Computed values

formula & system & theory & remark & core-level Ta 4f7/2 binding energy (from the Fermi level, calibrated to one measured line) [eV] & core-level Ta 4f7/2 binding-energy shift (relative to the substrate's own line) [eV] & initial-state part of the Ta 4f7/2 shift (relative to the substrate's own line) [eV] & final-state (screening) part of the Ta 4f7/2 shift (relative to the substrate's own line) [eV] \\
\hline
clean Ta(110) & surface Ta atom (bonded to 10 Ta, and to Cl of the adsorbate; 0.1 Å above the adsorbate-free surface's top heavy atom; one of 4 alike) beside reacted BCl3 (split into BCl (on Ta) and 2 × Cl (on Ta)), surface coverage 0.81 nm⁻² & r2SCAN ΔSCF on r2SCAN+rVV10 geometries & its lab check passed, but had no case like this; other products may be lower & 22.06 & 0.50 & 0.60 & -0.10 \\